Computed values

Task: estimate the ωB97M-V/SMD//B3LYP-D4 with no outer waters result for aqueous [IrCl2(H2O)4]⁺ (octahedral, singlet).
Answer: HOMO level -9.437 eV, LUMO level (possibly a diffuse orbital) 0.162 eV, solvation free energy (continuum model) -371.0 kJ mol⁻¹ and electric dipole moment μ (centre-of-mass origin) 4.62 D